Formula & System & Method & Remark & Result \\
\hline
fluorinated monoclinic HfO2(-111), with 18.3 F per nm², after adding 3.1 HF per nm² & one impact of a neutral 25 eV Ar atom, polar angle 0°, aim 0.1 Å from highest Hf, trajectory clearing F at 1.7 Å above the top by 0.82 Å and Hf at the top by 0.10 Å, T_slab = 0 K, depth origin at the host's highest atom, positive downward & r²SCAN molecular dynamics & one trajectory, not a mean & depth coordinate of the projectile at time 1.2 fs -4.85 Å; depth coordinate of the projectile at time 7.1 fs -4.20 Å; depth coordinate of the projectile at time 13 fs -3.56 Å; depth coordinate of the projectile at time 20.4 fs -2.85 Å; depth coordinate of the projectile at time 29.5 fs -2.23 Å; depth coordinate of the projectile at time 39.8 fs -1.73 Å \\
bare Si(100), with buckled dimers (p(2×2)) & one impact of a neutral 25 eV Ar atom, incident at 75° from the normal, on a line that passes 0.90 Å from Si at the top and 1.96 Å from Si 0.7 Å below the top, slab at 0 K, depths below the host's highest atom, negative above it & r²SCAN molecular dynamics & one trajectory, not a mean & depth coordinate of the projectile at time 152.1 fs -3.18 Å \\